Relaxed structures from a DFT study of these cases:
- H2 adsorbed on amorphous HfO2 with 6.7 OH per nm², carrying the product of O-H* + Mo(NtBu)2(NMe2)2 → O-Mo(NtBu)2(NMe2)* + HNMe2
- the reaction Mo(NtBu)2(NMe2)* + H2 → MoH(NtBu)2* + HNMe2 on amorphous HfO2 with 6.7 OH per nm², carrying the product of O-H* + Mo(NtBu)2(NMe2)2 → O-Mo(NtBu)2(NMe2)* + HNMe2
- the reaction Mo(NtBu)2(NMe2)* + H2 → MoH(NtBu)(NHtBu)(NMe2)* on amorphous HfO2 with 6.7 OH per nm², carrying the product of O-H* + Mo(NtBu)2(NMe2)2 → O-Mo(NtBu)2(NMe2)* + HNMe2

They can include metastable forms and reference structures, such as a clean host or a free molecule. Learned potentials proposed many of the starting structures, and made any amorphous part.

A slab (C10H51Hf56MoN3O126), relaxed in r2SCAN+rVV10 with the first 98 atoms held:
247
Lattice="15.2472 0 0 -0.319 15.6743 0 0 0 32.5" pbc="T T F"
H 7.604 2.005 6
H -0.179 9.842 6
O 8.225 2.324 6.655
O 0.442 10.161 6.655
H 1.45 0.731 7.021
H 4.524 0.804 7.006
H 8.914 8.568 7.021
H 11.988 8.641 7.006
O 8.821 7.727 7.479
O 1.038 15.564 7.479
O 3.826 1.022 7.627
O 11.291 8.86 7.627
H 10.919 1.131 7.691
H 3.136 8.968 7.691
O 7.547 5.319 7.87
O -0.236 13.156 7.87
O 5.129 7.232 8.066
O 12.593 15.069 8.066
Hf 7.816 3.453 8.209
H 10.625 4.383 8.22
Hf 0.032 11.29 8.209
H 2.842 12.22 8.22
O 5.897 3.012 8.3
O 10.089 3.586 8.312
O 13.361 10.85 8.3
O 2.306 11.423 8.312
O 10.721 0.922 8.61
Hf 7.031 7.106 8.558
O 2.938 8.759 8.61
Hf 14.495 14.944 8.558
O 2.511 3.734 8.75
O 9.975 11.571 8.75
O 11.856 6.194 8.916
Hf 10.344 7.409 8.914
O 4.073 14.031 8.916
Hf 2.561 15.247 8.914
Hf 4.123 2.649 8.981
H 1.353 7.215 8.958
Hf 11.587 10.486 8.981
H 8.817 15.052 8.958
O 14.827 1.235 9.287
O 7.044 9.072 9.287
O 0.89 6.638 9.578
O 8.354 14.475 9.578
O 14.596 4.25 9.751
Hf 4.214 7.455 9.782
O 6.813 12.088 9.751
Hf 11.678 15.292 9.782
O 8.764 6.704 9.932
O 0.981 14.541 9.932
Hf 10.463 2.474 10.042
Hf 2.68 10.312 10.042
O 3.262 1.059 10.13
O 8.433 2.797 10.117
Hf 1.417 4.688 10.109
O 10.726 8.896 10.13
O 0.65 10.634 10.117
Hf 8.881 12.526 10.109
Hf 13.088 5.505 10.356
O 3.423 5.713 10.39
O 6.07 6.754 10.431
Hf 5.305 13.342 10.356
O 10.887 13.55 10.39
O 13.534 14.591 10.431
O 11.571 4.074 10.567
O 3.788 11.911 10.567
O 12.37 1.489 10.836
Hf 14.381 2.308 10.78
O 4.586 9.326 10.836
Hf 6.598 10.145 10.78
O 4.514 3.097 10.872
O 11.978 10.934 10.872
O 10.217 0.44 10.973
O 13.995 7.212 10.951
O 2.434 8.277 10.973
O 6.212 15.049 10.951
O 1.076 2.909 11.216
O 8.54 10.746 11.216
O 6.831 4.718 11.661
Hf 7.788 6.702 11.7
Hf 0.68 7.495 11.69
O 14.295 12.555 11.661
Hf 0.005 14.54 11.7
Hf 8.144 15.332 11.69
Hf 4.758 4.939 11.828
Hf 12.222 12.776 11.828
Hf 2.804 2.056 11.92
Hf 10.268 9.893 11.92
O 0.854 5.526 11.956
O 8.318 13.363 11.956
O 11.955 6.266 12.061
O 4.172 14.104 12.061
O 10.081 2.694 12.168
Hf 8.046 3.218 12.179
O 13.575 4.257 12.203
O 2.298 10.531 12.168
Hf 0.263 11.055 12.179
O 5.792 12.094 12.203
O 1.736 0.349 12.337
O 14.594 0.89 12.265
O 7.279 1.347 12.331
O 9.203 8.185 12.338
O 6.815 8.723 12.263
O 14.743 9.183 12.33
O 1.403 13.028 12.545
O 3.048 4.08 12.598
Hf 11.309 4.39 12.634
O 9.192 5.189 12.552
O 10.513 11.915 12.597
Hf 3.529 12.228 12.633
Hf 11.373 0.888 12.746
Hf 3.591 8.724 12.743
O 4.588 6.863 12.791
Hf 13.145 7.804 12.764
O 12.051 14.701 12.793
Hf 5.359 15.635 12.78
O 4.218 1.25 13.152
O 11.68 9.077 13.163
O 9.633 0.076 13.47
O 12.132 2.624 13.493
O 1.845 7.909 13.467
O 4.359 10.455 13.479
Hf 14.955 4.729 13.609
O 14.538 6.727 13.61
Hf 7.176 12.567 13.606
O 6.774 14.568 13.605
O 7.347 6.66 13.729
O 14.808 14.498 13.728
O 5.151 4.562 13.92
O 12.619 12.401 13.916
Hf 0.573 0.931 13.99
Hf 8.042 8.767 13.992
O 2.186 2.274 14.232
O 7.887 3.57 14.244
O 9.655 10.109 14.237
O 0.104 11.405 14.243
O 14.93 2.766 14.261
O 7.155 10.603 14.256
O 10.699 4.806 14.532
O 2.903 12.631 14.521
Hf 3.084 4.209 14.584
Hf 10.546 12.046 14.582
O 11.815 0.539 14.839
O 1.391 5.27 14.799
Hf 8.737 5.507 14.759
Hf 5.473 6.683 14.752
O 4.03 8.375 14.833
O 8.858 13.11 14.796
Hf 0.958 13.349 14.754
Hf 12.938 14.522 14.753
H 15.003 7.144 14.925
H 7.233 14.992 14.91
O 5.942 1.384 15.003
O 13.416 9.224 15.015
Hf 13.132 2.311 15.144
O 13.415 4.493 15.098
O 9.447 7.584 15.075
Hf 5.347 10.155 15.135
O 5.631 12.329 15.081
O 1.657 15.422 15.066
Hf 3.674 1.02 15.151
Hf 11.141 8.859 15.167
O 4.45 14.913 15.234
O 12.244 7.083 15.321
O 14.251 0.579 15.397
Hf 6.191 3.411 15.373
Hf 2.198 7.288 15.373
O 6.466 8.417 15.393
Hf 13.657 11.261 15.371
Hf 9.666 15.12 15.381
O 3.736 5.942 15.625
O 11.206 13.773 15.625
O 4.11 3.017 15.826
O 0.131 7.396 15.844
O 11.588 10.863 15.816
O 7.603 15.243 15.834
O 6.816 5.367 15.858
O 14.283 13.205 15.859
Hf 11.879 5.269 16.09
Hf 4.101 13.125 16.071
O 4.139 10.939 16.64
O 11.999 3.105 16.719
O 9.771 5.305 16.71
H 8.146 10.865 16.694
O 1.997 13.181 16.71
Hf 6.275 0.292 16.794
Hf 13.739 8.157 16.801
O 2.313 8.526 16.949
H 3.401 10.352 16.896
O 10.113 0.635 16.985
H 11.277 2.519 17.015
O 6.695 2.433 17.14
O 4.203 0.801 17.236
O 14.136 10.286 17.168
O 11.683 8.716 17.26
H 1.627 13.709 17.422
H 9.373 5.751 17.462
H 1.533 8.58 17.522
H 9.355 0.667 17.587
O 13.013 6.235 17.619
H 11.658 9.614 17.613
H 9.539 10.239 17.602
C 8.711 10.95 17.626
O 5.316 13.994 17.584
H 4.132 1.666 17.656
H 9.118 11.963 17.685
H 6.789 9.005 17.846
H 7.136 2.587 17.979
H 14.616 10.465 17.979
O 7.316 0.435 18.508
H 13.318 5.937 18.477
O 14.879 8.259 18.483
H 8.179 8.524 18.818
C 7.325 9.204 18.775
C 7.819 10.655 18.835
N 6.666 11.519 18.771
H -0.074 7.492 18.978
H 6.958 15.356 19.114
H 4.253 10.157 19.236
H 2.564 10.688 19.24
Mo 5.67 12.902 19.16
H 6.664 8.99 19.617
N 3.966 12.169 19.738
C 3.531 10.785 19.75
H 2.033 12.953 19.972
C 8.595 10.891 20.131
H 9.477 10.248 20.168
H 8.918 11.931 20.19
H 3.344 14.093 20.328
C 3.032 13.051 20.417
N 6.344 13.896 20.441
H 8.502 15.533 20.636
H 3.401 10.426 20.78
H 7.966 10.672 20.995
H 6.51 0.772 21.169
H 8.951 13.906 21.173
C 8.385 14.8 21.435
H 2.95 12.801 21.483
C 6.906 14.457 21.648
C 6.441 0.056 21.989
H 5.07 15.493 22.158
H 8.805 15.219 22.351
H 7.316 12.522 22.531
C 6.76 13.428 22.773
H 6.844 0.518 22.894
H 5.71 13.165 22.91
H 7.145 13.836 23.711

A slab (C10H51Hf56MoN3O126), relaxed in r2SCAN+rVV10 with the first 98 atoms held:
247
Lattice="15.2472 0 0 -0.319 15.6743 0 0 0 32.5" pbc="T T F"
H 7.604 2.005 6
H -0.179 9.842 6
O 8.225 2.324 6.655
O 0.442 10.161 6.655
H 1.45 0.731 7.021
H 4.524 0.803 7.005
H 8.914 8.568 7.021
H 11.988 8.641 7.005
O 8.821 7.727 7.479
O 1.038 15.564 7.479
O 3.826 1.022 7.627
O 11.291 8.86 7.627
H 10.919 1.131 7.691
H 3.136 8.968 7.691
O 7.547 5.319 7.869
O -0.236 13.156 7.869
O 5.129 7.232 8.066
O 12.593 15.069 8.066
Hf 7.816 3.453 8.209
H 10.625 4.383 8.22
Hf 0.033 11.29 8.209
H 2.842 12.22 8.22
O 5.897 3.012 8.3
O 10.089 3.586 8.312
O 13.361 10.85 8.3
O 2.306 11.423 8.312
O 10.721 0.922 8.61
Hf 7.031 7.106 8.559
O 2.938 8.759 8.61
Hf 14.495 14.944 8.559
O 2.511 3.734 8.75
O 9.975 11.571 8.75
O 11.856 6.194 8.916
Hf 10.344 7.409 8.914
O 4.073 14.031 8.916
Hf 2.561 15.247 8.914
Hf 4.123 2.649 8.981
H 1.353 7.215 8.958
Hf 11.587 10.486 8.981
H 8.817 15.052 8.958
O 14.827 1.235 9.287
O 7.044 9.072 9.287
O 0.89 6.638 9.578
O 8.354 14.475 9.578
O 14.596 4.25 9.751
Hf 4.214 7.455 9.782
O 6.813 12.087 9.751
Hf 11.678 15.292 9.782
O 8.764 6.704 9.932
O 0.981 14.541 9.932
Hf 10.463 2.474 10.042
Hf 2.68 10.312 10.042
O 3.262 1.059 10.13
O 8.433 2.797 10.117
Hf 1.417 4.688 10.109
O 10.726 8.896 10.13
O 0.65 10.634 10.117
Hf 8.881 12.526 10.109
Hf 13.088 5.505 10.356
O 3.423 5.713 10.389
O 6.07 6.754 10.431
Hf 5.305 13.342 10.356
O 10.887 13.55 10.389
O 13.534 14.591 10.431
O 11.571 4.074 10.567
O 3.788 11.911 10.567
O 12.37 1.489 10.836
Hf 14.381 2.308 10.78
O 4.587 9.326 10.836
Hf 6.598 10.145 10.78
O 4.514 3.097 10.872
O 11.978 10.934 10.872
O 10.217 0.44 10.973
O 13.995 7.212 10.951
O 2.434 8.277 10.973
O 6.212 15.049 10.951
O 1.076 2.909 11.216
O 8.54 10.746 11.216
O 6.831 4.718 11.661
Hf 7.788 6.702 11.7
Hf 0.68 7.495 11.69
O 14.295 12.555 11.661
Hf 0.005 14.54 11.7
Hf 8.144 15.332 11.69
Hf 4.758 4.939 11.828
Hf 12.222 12.776 11.828
Hf 2.804 2.056 11.92
Hf 10.268 9.893 11.92
O 0.854 5.526 11.956
O 8.318 13.363 11.956
O 11.955 6.266 12.061
O 4.172 14.104 12.061
O 10.081 2.694 12.168
Hf 8.046 3.218 12.179
O 13.575 4.257 12.203
O 2.298 10.531 12.168
Hf 0.263 11.055 12.179
O 5.792 12.095 12.203
O 1.744 0.349 12.341
O 14.596 0.896 12.267
O 7.285 1.349 12.338
O 9.206 8.18 12.332
O 6.82 8.718 12.25
O 14.743 9.182 12.331
O 1.375 13.032 12.539
O 3.05 4.088 12.6
Hf 11.306 4.392 12.633
O 9.193 5.188 12.552
O 10.509 11.923 12.587
Hf 3.572 12.191 12.632
Hf 11.376 0.89 12.742
O 4.587 6.871 12.804
Hf 13.145 7.802 12.761
Hf 3.599 8.744 12.776
O 12.053 14.702 12.796
Hf 5.346 15.615 12.8
O 4.259 1.307 13.143
O 11.685 9.079 13.159
O 9.647 0.07 13.47
O 12.132 2.625 13.495
O 1.853 7.919 13.48
Hf 14.957 4.735 13.609
O 14.541 6.731 13.609
O 4.37 10.46 13.552
Hf 7.183 12.567 13.598
O 6.819 14.581 13.58
O 7.343 6.655 13.725
O 14.795 14.51 13.726
O 5.152 4.561 13.931
O 12.612 12.396 13.917
Hf 0.569 0.938 13.989
Hf 8.03 8.774 13.972
O 2.186 2.28 14.21
O 9.654 10.113 14.202
O 0.086 11.401 14.247
O 14.933 2.772 14.268
O 7.879 3.58 14.254
O 7.145 10.611 14.254
O 10.695 4.803 14.533
O 2.854 12.602 14.482
Hf 3.084 4.214 14.587
Hf 10.546 12.047 14.571
Hf 0.922 13.338 14.728
O 11.82 0.542 14.843
O 1.391 5.272 14.804
Hf 8.734 5.511 14.757
Hf 5.465 6.692 14.751
O 8.854 13.097 14.813
Hf 12.933 14.53 14.754
H 15.004 7.161 14.926
O 4.03 8.376 14.879
H 7.259 14.996 14.857
O 5.98 1.412 15.033
O 13.403 9.233 15.019
O 4.459 14.94 14.998
Hf 3.669 1.039 15.11
Hf 13.133 2.318 15.145
O 13.413 4.497 15.097
O 9.439 7.591 15.066
O 5.623 12.377 15.059
O 1.661 15.439 15.062
Hf 11.13 8.857 15.157
O 12.241 7.085 15.312
Hf 5.4 10.189 15.26
O 14.252 0.585 15.401
Hf 6.188 3.434 15.391
Hf 2.204 7.291 15.394
O 6.474 8.409 15.367
Hf 13.638 11.259 15.378
Hf 9.68 15.125 15.381
O 3.738 5.934 15.635
O 11.207 13.771 15.626
O 4.097 3.001 15.833
O 0.124 7.413 15.846
O 11.559 10.862 15.824
O 7.621 15.243 15.796
O 6.82 5.379 15.875
Hf 4.04 13.236 15.947
O 14.271 13.207 15.855
Hf 11.876 5.273 16.086
H 8.411 9.572 16.638
H 8.502 11.352 16.573
O 11.999 3.11 16.721
O 9.771 5.316 16.711
O 4.081 11.116 16.652
O 1.98 13.239 16.677
Hf 6.331 0.311 16.769
Hf 13.724 8.158 16.802
O 10.114 0.649 16.981
H 11.275 2.523 17.012
O 2.305 8.468 17.012
H 3.316 10.599 16.95
O 4.219 0.647 17.174
O 6.656 2.434 17.196
O 11.656 8.703 17.249
O 14.119 10.288 17.176
C 8.187 10.501 17.176
N 6.743 10.579 17.439
H 1.621 13.823 17.351
O 5.414 13.925 17.421
H 9.384 5.781 17.458
H 9.335 0.701 17.558
O 13.005 6.235 17.617
H 1.513 8.522 17.569
H 11.599 9.593 17.616
H 4.074 1.437 17.708
H 6.719 8.488 17.736
H 7.129 2.629 18.009
H 14.594 10.467 17.991
H 8.765 10.489 18.107
C 6.353 9.391 18.233
H 5.267 9.335 18.317
Mo 6.204 12.392 18.312
O 7.446 0.362 18.443
H 13.314 5.934 18.472
O 14.847 8.251 18.495
H 10.339 12.677 18.77
H 7.321 15.147 18.769
H -0.123 7.481 18.994
N 7.714 12.928 19.023
H 9.951 14.391 18.961
H 6.777 9.43 19.243
H 2.475 12.214 19.264
N 5.09 11.915 19.543
C 10.019 13.437 19.487
H 3.369 9.918 19.782
C 8.669 13.059 20.108
H 3.151 13.645 20.062
H 9.144 10.937 20.181
C 2.887 12.594 20.2
H 10.78 13.524 20.265
C 4.125 11.783 20.602
H 8.171 15.124 20.606
C 3.764 10.298 20.726
C 8.772 11.719 20.845
H 4.642 9.71 20.998
H 2.121 12.524 20.976
C 8.21 14.145 21.086
H 7.792 11.417 21.22
H 3.003 10.169 21.497
H 7.221 13.908 21.479
H 9.459 11.806 21.689
H 4.951 13.367 21.826
C 4.706 12.308 21.916
H 8.911 14.205 21.922
H 5.611 11.761 22.183
H 3.977 12.188 22.72
